Simulation summary

According to RPBE//rev-vdW-DF2, the rearrangement of Hf(NH)F3* into Hf(HF)NF2* on the Hf/N termination of HfN(100) (remark: probably too high; no saddle, and the path may rise further; the top lies below the separated reactants or products) has a maximum energy along the proposed reaction path, relative to the adsorbed reactant of 2.77 eV.
At the optB88-vdW//rev-vdW-DF2 level, the reaction Si3H8* → SiH3SiH2* + SiH3* on Si-terminated Mo3Si(110) precovered with 17.0 O per nm² (1.35 nm² cell) (remark: the same calculation in rev-vdW-DF2 missed its lab check on clean surfaces' barriers; the surface itself rearranges; the layer rearranges into a lower form than its reference; an adsorbed state may be short-lived; it may split as it lands; the layer has a lower arrangement that the search missed; the program warned about an electronic state; counts from the reactant's rearranged layer; the top may be too high, as its layer is in a higher form than the reactant's; the search may have missed a lower arrangement of the layer; may include a further rebuilding of the surface; no saddle, and the path may rise further) shows a maximum energy along the proposed reaction path, relative to the adsorbed reactant of 3.03 eV.
At the r2SCAN+rVV10//rev-vdW-DF2 level, the reaction NiCp(NO)* → Ni(NO)* + (Cp)* on Al-terminated Ni2Al3(10-11) (remark: the same calculation in rev-vdW-DF2 missed its lab check; it probably has a faster way to split; no saddle, and the path may rise further) shows a maximum energy along the proposed reaction path, relative to the adsorbed reactant of 0.47 eV and an apparent activation energy along the proposed path, relative to the reactant in the gas phase of -3.15 eV.
At the optB88-vdW//rev-vdW-DF2 level, Al–Cl bond cleavage in Al(CH3CH(CH2)CH3)3Cl* to give Al(CH3CH(CH2)CH3)3* and Cl* on the Al-terminated (100) surface of NiAl (remark: the same calculation in rev-vdW-DF2 missed its lab check; no saddle was found on the path) shows a maximum energy along the proposed reaction path, relative to the adsorbed reactant of 0.51 eV.
At the rev-vdW-DF2 level, the reaction AlH3(N(CH3)3)* → AlH3* + N(CH3)3* on Al-terminated θ-CuAl2(001) precovered with 6.2 I per nm² (1.46 nm² cell) (remark: this method missed its lab check on clean surfaces' barriers; the layer rearranges into a higher form than its reference, and a lower one may exist; the surface itself rearranges; no saddle, and the path may rise further) shows a maximum energy along the proposed reaction path, relative to the adsorbed reactant of 0.93 eV.
According to rev-vdW-DF2, the reaction Ru(cymene)(chd)* → Ru(cyclo[CH2CHCHCHCHCH])(cymene)* + H* on Ru(10-15) precovered with 11.8 H per nm² (1.69 nm² cell, chd: 1,3-cyclohexadiene, cymene: p-cymene) (remark: this method missed its lab check on clean surfaces' barriers; an adsorbate's ring lies on the surface, and has nearly left its metal; an adsorbed state may be short-lived; it may split as it lands; no saddle, as the path falls straight to the products) has a maximum energy along the proposed reaction path, relative to the adsorbed reactant of 0.09 eV.
According to RPBE//rev-vdW-DF2, the dissociation of Mo(HBr)NBr3* into MoNBr3* and HBr* on Mo/N-terminated β-Mo2N(001) (remark: the program warned about an electronic state; no saddle was found on the path; the top lies below the separated reactants or products) has a maximum energy along the proposed reaction path, relative to the adsorbed reactant of -0.03 eV.
At the r2SCAN+rVV10//rev-vdW-DF2 level, the reaction IrCp(CO)2* → Ir(CO)2* + (Cp)* on Ir(111) precovered with 5.6 NH per nm² (1.61 nm² cell) (remark: the same calculation in rev-vdW-DF2 missed its lab check on clean surfaces' barriers; the layer rearranges into a lower form than its reference; the layer has a lower arrangement that the search missed; the barrier may be too high, as the path starts above the reactants' lowest state; counts from the reactant's rearranged layer; the top may be too high, as its layer is in a higher form than the reactant's; the search may have missed a lower arrangement of the layer; no saddle was found on the path) shows a maximum energy along the proposed reaction path, relative to the adsorbed reactant of 2.94 eV.
At the RPBE//rev-vdW-DF2 level, the reaction Co(tmeda)Cl* → CoCl* + tmeda* on Co(0001) (tmeda: tetramethylethylenediamine) (remark: a pose with a barely broken bond is lower; no saddle, and the path may rise further) shows a maximum energy along the proposed reaction path, relative to the adsorbed reactant of 1.08 eV.
According to rev-vdW-DF2, the reaction AlH3(N(CH3)3)* → AlH2(N(CH3)3)* + H* on Al-terminated RuAl(100) precovered with 13.0 F per nm² (1.07 nm² cell) (remark: this method missed its lab check on clean surfaces' barriers; the layer rearranges into a higher form than its reference, and a lower one may exist; an adsorbed state may be short-lived; the surface itself rearranges; no saddle, as the path falls straight to the products; the top lies below the separated reactants or products) has a maximum energy along the proposed reaction path, relative to the adsorbed reactant of -0.05 eV.
According to optB88-vdW//rev-vdW-DF2, the reaction TiCpCl3* → Ti(cyclo[CCHCHCHCH])Cl3* + H* on Si-terminated C54-TiSi2(111) precovered with 8.8 Si per nm² (1.36 nm² cell) (remark: the same calculation in rev-vdW-DF2 missed its lab check on clean surfaces' barriers; the barrier may be far too high, as the top wasn't joined to the reactant; no saddle, as the path falls straight to the products) has a maximum energy along the proposed reaction path, relative to the adsorbed reactant of 1.11 eV and an apparent activation energy along the proposed path, relative to the reactant in the gas phase of 0.38 eV.
According to r2SCAN+rVV10//rev-vdW-DF2, the reaction MoF5* → MoF4* + F* on Si-terminated tetragonal MoSi2(112) precovered with 16.9 Si per nm² (1.24 nm² cell) (remark: the same calculation in rev-vdW-DF2 missed its lab check on clean surfaces' barriers; the surface itself rearranges; the layer rearranges into a lower form than its reference; an adsorbed state may be short-lived; a ligand has nearly left the adsorbed molecule; the layer has a lower arrangement that the search missed; counts from the reactant's rearranged layer; no saddle, as the path falls straight to the products; the top lies below the separated reactants or products) has a maximum energy along the proposed reaction path, relative to the adsorbed reactant of -0.04 eV.
According to optB88-vdW//rev-vdW-DF2, the reaction SiH4* → SiH3* + H* on Ni/Si-terminated NiSi(111) precovered with 1.3 iPr-amd per nm² (1.54 nm² cell, iPr-amd: N,N'-diisopropylacetamidinate) (remark: the same calculation in rev-vdW-DF2 missed its lab check on clean surfaces' barriers; an adsorbed state may be short-lived; no saddle was found on the path) has a maximum energy along the proposed reaction path, relative to the adsorbed reactant of 0.36 eV.
At the r2SCAN+rVV10//rev-vdW-DF2 level, the reaction Mo(CH2CHCHCH2)3* → Mo(CH2CHCHCH2)2* + CH2CHCHCH2* on Mo(110) (remark: the same calculation in rev-vdW-DF2 missed its lab check; the barrier may be far too high, as the path may not begin at the reactant's lowest pose; no saddle, as the path falls straight to the products) shows a maximum energy along the proposed reaction path, relative to the adsorbed reactant of 1.44 eV.
According to r2SCAN+rVV10//rev-vdW-DF2, the reaction Al(C2H5)(Cp)* → Al(Cp)* + C2H5* on Al-terminated D023-ZrAl3(110) (remark: the same calculation in rev-vdW-DF2 missed its lab check; no saddle, as the path falls straight to the products; the top lies below the separated reactants or products) has a maximum energy along the proposed reaction path, relative to the adsorbed reactant of -0.01 eV.
According to RPBE//rev-vdW-DF2, the reaction Rh(CH2CHCH2)(CO)2* → Rh(CH2CHCH2)(CO)* + CO* on Si-terminated MnP-type RhSi(011) (axes b < a < c) precovered with 12.6 H per nm² (1.58 nm² cell) (remark: the layer rearranges into a higher form than its reference, and a lower one may exist; the surface itself rearranges; no saddle was found on the path; the reactant is unbound in this method, so this means little) has a maximum energy along the proposed reaction path, relative to the adsorbed reactant of 1.07 eV.